Computed values

the junction of (110)-oriented bcc molybdenum and (111)-oriented fcc copper with 7.8 atoms of carbon per nm² between them (listed from the bottom up, matched at 11:14 surface cells, strained by up to 1.7%, each crystal's close-packed rows turned from the last one's by 4°) was studied in r2SCAN (remark: this method missed its lab check; an idealized interface; a lower structure may exist), where its smallest work of separation among the possible fracture planes equals 2.85 J m-2.
Within HSE06-D3(BJ)//r2SCAN+rVV10, the reaction GeH2* → GeH* + H* (decomposition of an adsorbed fragment; the group's H moves to a surface Ge atom that is bonded to its site) bridging neighbouring atoms of two dimers in one row (Ge and Ge) on otherwise clean Si(001)-2×1, with its top layer of Ge (2.36 nm² cell) (remark: not checked against measurements; the reference surface relaxed to a lower form) is found to have a reaction energy ΔE of 0.02 eV and a ΔE_rxn, product at the best site found of -0.57 eV.
Within ωB97M-V//ωB97X-D3(BJ), the gas-phase electron-impact dissociative ionization Ru(CO)₂(N₂) + e⁻ → CO⁺ + Ru(CO)(N₂) + 2e⁻ (remark: not checked against measurements) is found to have a reaction threshold energy from thermochemistry at 0 K of 15.75 eV.
Within rev-vdW-DF2//r2SCAN+rVV10, the reaction Ru(chd)(CO)3 → Ru(chd)(CO)2* + CO* (Ru(chd)(CO)3 = tricarbonyl(1,3-cyclohexadiene)ruthenium) at a full inhibitor layer of butanal (bound by butanal → C4H7O* + ½ H2; 5.6 per nm²) on clean TiN(100) surface (1.78 nm² cell) (remark: not checked against measurements; a structure isn't fully relaxed; from a constrained structure, not a true saddle; its electronic state is in doubt) is found to have a ΔE‡ (from the adsorbed state) of 5.64 eV.
Within r2SCAN ΔSCF on r2SCAN+rVV10 geometries, a surface F atom (bonded to Hf; level with the surface's top heavy atom; one of 3 alike) of HfO₂(-111) (monoclinic, fluorinated, F coverage 18.3 nm⁻²) (remark: its lab check passed, but had no case like this; the surface is metastable, as it has a lower form) is found to have an E_B(F 1s) (E_vac = 0, calibrated to one experimental line) of 690.96 eV.
the elementary step CHCC* + * → CH* + C2* on Ni(111) was studied in rev-vdW-DF2, where its r‡(C–C), breaking bond equals 1.94 Å, its absolute value of the transition-state imaginary frequency, frozen slab equals 484 cm-1, its net Bader charge of the adsorbate at the transition state equals -1.06 e and its ZPE(TS) − ZPE(reactant state) equals -0.06 eV.
the gas-phase reaction AlMe2(StBu) → AlMe2 + StBu was studied in a collision-limit estimate on ωB97M-V//PBE0-D3(BJ) (remark: not checked against measurements), where its maximum possible log10 k∞ at 200 °C, k∞ in s⁻¹ equals -24.5, its maximum possible log10 k∞ at 300 °C, k∞ in s⁻¹ equals -16.9 and its maximum possible log10 k∞ at 400 °C, k∞ in s⁻¹ equals -11.5.
Within HSE06-D3(BJ)//r2SCAN+rVV10, the reaction Ru(tmm)(CO)3 → Ru(tmm)(CO)2* + CO (Ru(tmm)(CO)3 = tricarbonyl(trimethylenemethane)ruthenium) at a full inhibitor layer of ethanol (bound by EtOH + OH* → C2H5O* + H2O; 4.1 per nm²) on amorphous TiO₂ with 4.1×10¹⁴ OH/cm² (1.46 nm² cell) (remark: not checked against measurements; one patch of a glass that a learned potential made) is found to have a transition-state energy relative to the separated reactants of 1.31 eV, a ΔE‡ (from the adsorbed state) of 2.08 eV, a transition-state energy difference between the inhibited and uninhibited surfaces (inhibited − uninhibited, each at its best site) of 0.51 eV, a reaction energy before product desorption, relative to the separated reactants of 0.58 eV and a reaction energy between isolated reactants and isolated products of 0.78 eV.
the aqueous reaction H2O + Si(OSiH3)4 → SiH3(OH) + Si(OH)(OSiH3)3 (undissociated molecules at 1 mol/L in pure water, no explicit solvent) was studied in r2SCAN-D4/SMD//B3LYP-D4 (remark: checked against only a few measurements), where its ΔG_rxn at 25 °C equals 7.2 kJ mol⁻¹.
Within RPBE//rev-vdW-DF2, dissociation of adsorbed SiH₃CH₃ into SiH₂CH₃* and H* on Si-terminated CoSi₂(111) (remark: not checked against measurements) is found to have a reaction energy with each species adsorbed separately of -0.72 eV.
gaseous ZrFCl (name: chlorofluorozirconium) was studied in ωB97M-V//ωB97X-D3(BJ) (remark: not checked against measurements), where its adiabatic ionization energy equals 7.15 eV and its vertical EA equals 1.21 eV.
A Ru-on-In substitution in InAl₇N₈ in Cm (an ordered alloy) was studied in r2SCAN, where its r_min(Ru–N), charge state q = 0 equals 2.00 Å, its off-center displacement of Ru (charge state 0) equals 0.17 Å, its r_min(Ru–N), charge state q = -2 equals 2.11 Å and its off-center displacement of Ru (charge state -2) equals 0.28 Å.
Within PBEsol, Sn on Ga's site in wurtzite GaN in P63mc (charge +1) is found to have an on-site force constant of Sn along the softest direction of 23.3 eV/Å², a middle eigenvalue of the on-site force-constant matrix of Sn of 25.0 eV/Å² and an on-site force constant of Sn along the stiffest direction of 25.0 eV/Å².
Within PBE0-D3(BJ)//ωB97X-D3(BJ), gas-phase negative ion formation via e⁻ + SiHClBrI → SiHBrI⁻ + Cl (remark: not checked against measurements) is found to have a reaction threshold energy from thermochemistry at 0 K of 1.87 eV.
Within r2SCAN, a Zn atom (neighbours O at 1.93, 2.02, 2.03 and 2.32 Å; H at 1.82 Å; nearest metal Ga at 2.96 Å; 1.82 Å from the defect) at an O vacancy holding one H (charge 0; as H on metal; the missing O was bonded to 1 In, 1 Ga and 1 Zn; nearest metals Zn at 1.8 Å, Ga at 1.8 Å, In at 2.5 Å, Ga at 3.1 Å and Zn at 3.2 Å) in amorphous In-Ga-Zn oxide (In:Ga:Zn = 1:3:2) (remark: not checked against measurements; a learned potential made the glass; the isotropic part lacks core polarization; this form is never the stable one in HSE06) is found to have a ⁶⁷Zn isotropic hyperfine parameter A_iso of 29.8 MHz, a smallest-magnitude principal component of the zinc-67 hyperfine interaction of 27.4 MHz, a ⁶⁷Zn hyperfine principal value (intermediate in magnitude) of 28.3 MHz and a zinc-67 principal hyperfine parameter A of largest magnitude of 33.7 MHz.
Within r2SCAN+rVV10, an W_5 cluster adsorbed on the α-cristobalite SiO₂(101) surface at a coverage of 4.9 single silanols/nm² (lowest heaped or upright form) (remark: may include a change of the surface itself) is found to have a shortest W-W distance in the cluster of 2.29 Å, a shortest bond length to surface O of 2.13 Å, a sum of the Bader charges of the cluster atoms of 0.88 e, a m_s of the cluster (Hirshfeld, net) of 0.1 μ_B and an E_adh (vs. isolated cluster at its as-adsorbed geometry, positive if bound) of 3.33 eV.
(B, Lu)-codoped w-AlN with B on 16.7% and Lu on 16.7% of cation sites (stress-free, one quasi-random Al32B8Lu8N48 cell) was studied in HSE06, where its longitudinal acoustic velocity along c (open circuit) equals 7.79 km/s.
Within PBE0-D3(BJ) on r2SCAN+rVV10 geometries, one CH4 molecule in hydrogenated amorphous silicon carbide (SiC:H) with 42% H (modelled as Si40C44H60) (at one cell's bottleneck, in a ring of 9 Si and 9 C atoms, centred 1.53 Å from the nearest atom of the undisturbed glass, closest contact H to H 1.67 Å) (remark: not checked against measurements; the glass is a bond-switching model) is found to have an activation energy for permeation, from the gas phase to the top of the easiest path through the glass of 2.31 eV and a bottleneck energy of the easiest diffusion path through the glass, relative to the most stable site of 2.70 eV.
gaseous BiI2 (name: bismuth diiodide) was studied in ωB97X-D3(BJ), where its q_Hirshfeld(Bi) equals 0.29 e, its charge on each iodine atom by Hirshfeld partitioning equals -0.15 e, its Hirshfeld spin population ρ_spin(Bi) equals 0.82 and its spin population (Hirshfeld) of each iodine atom equals 0.09.
the aqueous cleavage of the Si-Si bond of SiH(OH)-SiH2 in the ring SiH(OH)(SiH2)4 (a cluster model of amorphous silicon) by water (3 further explicit waters, in pure water, direct path with no adduct) was studied in LC-ωPBE-D3(BJ)/SMD//B3LYP-D4 (remark: this method missed its lab check; the change with temperature is unreliable), where its log10(k_Eyring/s⁻¹) per bond at 80 °C in pure water equals -3.4 and its log10(k_Eyring/s⁻¹) per bond at 160 °C in pure water equals -2.1.
Within r2SCAN, polar Pca2₁ HfO₂ containing Ca on 6.25% of cation sites together with compensating O-site vacancies on 3.12% of O sites ((001) film at +2% biaxial strain, one quasi-random Hf30Ca2O62 cell, single domain, axis 1 the long one and 3 along the polarization as counted from fluorite) (remark: not checked against measurements) is found to have a d33,f along the film normal of -5.41 pm/V.
Within r2SCAN-D4//ωB97X-D3(BJ), the gas-phase ion-pair formation e⁻ + SiH2(iBu) → SiH2⁻ + iBu⁺ (rearranged) + e⁻ (remark: not checked against measurements) is found to have a reaction threshold energy from thermochemistry at 0 K of 7.87 eV.
the reaction SiHBr3* → SiHBr2* + Br* on Si-terminated hexagonal MoSi2(10-11) was studied in harmonic transition-state theory on optB88-vdW//rev-vdW-DF2 (remark: the same calculation in rev-vdW-DF2 missed its lab check on barriers; the surface itself rearranges; the saddle is mainly another motion than the bond's breaking; further bonds break past the saddle), where its log10 of the reverse reaction rate per site in s⁻¹ at unit coverages and 300 °C equals 1.5.
Within r2SCAN-D4//ωB97X-D3(BJ), the gas-phase dissociative ionization e⁻ + HfMe4 → HfMe3⁺ + CH3 + 2 e⁻ (remark: not checked against measurements) is found to have a reaction threshold energy from thermochemistry at 0 K of 9.50 eV.
Within LAK on r2SCAN geometries, an O atom (bonded to 2 Ga and 1 Zn; 3.51 Å from the defect) at interstitial H (charge -1; as H on metal; nearest metals Ga at 1.6 Å, Ga at 2.2 Å, Ga at 3.0 Å, Zn at 3.1 Å and Zn at 3.3 Å) in amorphous Ga-Zn oxide (Ga:Zn = 1:1) (remark: such values missed their lab check; a learned potential made the glass; usually not the lowest form at this charge) is found to have a NQCC C_Q for ¹⁷O of 4.71 MHz.
the reaction SiBr3Cl* → SiBr3* + Cl* on Si/Ti-terminated C54-TiSi2(131) (axes a < b < c) was studied in optB88-vdW//rev-vdW-DF2 (remark: the same calculation in rev-vdW-DF2 missed its lab check; it probably has a faster way to split; only an estimate, as no saddle converged; a reactant or product has no intact minimum), where its apparent activation barrier, referenced to the gas-phase reactant equals -1.27 eV.
A Mn-on-Si substitution in 4H-SiC in P6₃mc (4H polytype, charge -1, spin 2, on the quasi-cubic site of Si, about Cs symmetry, nucleus: Si with 4 C at 1.83 to 1.90 Å, 3.09 Å from the atom with the most spin, mean of 2 alike, the lower in isotropic coupling's size of 2 such) was studied in PBEsol on HSE06 geometries (remark: the isotropic part lacks core polarization), where its ²⁹Si a_iso equals -7.49 MHz and its ²⁹Si dipolar hyperfine coupling T (A∥ = a_iso + 2T) equals -0.56 MHz.
Within optB88-vdW//PBE0-D3(BJ), the gas-phase reaction CH3C(CH3)C(CH3)CH3 → dmbd + H2 (dmbd: 2,3-dimethylbutadiene) (remark: the same calculation in ωB97M-V missed its lab check on main-group barriers) is found to have an activation enthalpy at 298 K (one step) of 220.6 kJ mol⁻¹.
Within HISS, an H interstitial near where pseudomorphic Al₀.₂₅Ga₀.₇₅N meets the (0001) face of GaN (5.3 Å into the GaN from interface 1, the Ga face, (0001), of GaN against Al0.25Ga0.75N, bonded to 1 N at charge +1, bonded to 3 Ga at charge -1) (remark: one site in one model; one charge is only metastable; the same calculation in HSE06 missed its lab check) is found to have a trap energy E_T − E_V for the +1/0 transition, with respect to the GaN valence band of 4.29 eV.
the reactant complex of the gas-phase ligand exchange Mo(CH2CHCH2)Cp(CO)2 + AlH3 → MoH(CH2CHCH2)(CO)2 + AlH2Cp (singlet) was studied in ωB97X-D3(BJ), where its distance between the Mo and C atoms whose bond is broken in the reaction equals 2.29 Å, its Mayer bond order for the molybdenum–carbon bond that undergoes cleavage in the reaction equals 2.00, its distance between the Al and H atoms whose bond is broken in the reaction equals 1.60 Å, its Mayer bond order for the aluminum–hydrogen bond that undergoes cleavage in the reaction equals 0.94, its r(Mo–H) for the bond made in the reaction equals 4.23 Å and its Mayer bond order (MBO) of the Mo–H bond created during the reaction equals 0.00.
Within rev-vdW-DF2, the elementary step CH₃OH* → CH₂OH* + H* at the Al/Ni-terminated (110) surface of NiAl is found to have a d(C–H) at the transition state for the bond being cleaved of 1.50 Å, an absolute value of the transition-state imaginary frequency, frozen slab of 1033 cm-1, a net Bader charge of the adsorbate at the transition state of -0.41 e and a ZPE(TS) − ZPE(reactant state) of -0.16 eV.
Within ωB97M-V//ωB97X-D3(BJ), the gas-phase dissociative electron attachment e⁻ + ZrMeF → ZrF⁻ + CH3 (remark: not checked against measurements; a ground state's spin is unsure) is found to have a reaction threshold energy from thermochemistry at 0 K of 2.11 eV.